DFT results

r²SCAN run on PtS-type platinum(II) oxide, (1 1 0) facet, outermost layer half a plane of O, subsurface Pt finished: surface formation energy = 1.4 J/m^2
r2SCAN+rVV10 run on tetragonal Tl5Se2I (space group I4/mcm), (1 0 1) facet, outermost layer half a plane of Tl, subsurface Se finished: surface formation energy = 0.3 J/m^2